{"compound": "trigonal Cd12S9Te2Se", "space_group": "P31m", "method": "DFT (PBEsol)", "Cd4S3Se–Cd4S3Te mixing energy (P3m1 endmembers as reference) [meV/atom]": -0.191}